DFT results

Task: estimate the LAK on r2SCAN geometries result for an O atom (bonded to 2 In and 2 Zn; 3.80 Å from the defect) at interstitial H (charge -1; as a hydroxyl; nearest metals Ga at 2.4 Å, Ga at 2.5 Å, Zn at 2.5 Å, Ga at 2.8 Å and In at 2.8 Å) in amorphous InGaZnO4 (cooled at 3 K/ps) (remark: such values missed their lab check; a learned potential made the glass; the structure isn't a minimum in HSE06; metals trap two of the electrons, and in HSE06 such forms are almost never as stable as charge +1; includes a lasting rearrangement of the glass).
Answer: C_Q(¹⁷O) 2.38 MHz